First-principles data

cubic Cu2AuIn in F-43m, at 8 GPa by r2SCAN+D3(BJ) → density of states within about 0.2 eV of the Fermi level 0.241 states/eV per atom, mean Fermi velocity 13.74 10⁵ m/s